{"formula": "tetragonal Cs2PdH2", "sg": "I4/mmm, no. 139", "case": "Rb replacing Cs, sublattice concentration 1/10", "xc": "DFT-PBEsol", "substitutional energy [eV]": 0.09}
{"formula": "half-Heusler TiNiGe", "sg": "F-43m", "xc": "DFT (LDA)", "polycrystalline longitudinal elastic wave velocity v_l [km/s]": 6.542, "polycrystalline transverse sound velocity [km/s]": 3.676, "θ_D^el [K]": 502.3}
{"formula": "monoclinic TaMo3ReS10", "sg": "Cm, no. 8", "case": "freestanding sheet, layer count 2", "xc": "HSE12s", "computed minimum direct band gap [eV]": 1.112}
{"formula": "tetragonal CaZn2GaAl", "sg": "I-4m2, no. 119", "case": "(100) slab, 4.1-Å-thick slab", "xc": "DFT-PBEsol", "D(E) averaged from about 0.2 eV below to about 0.2 eV above E_F [states/eV per atom]": 0.740}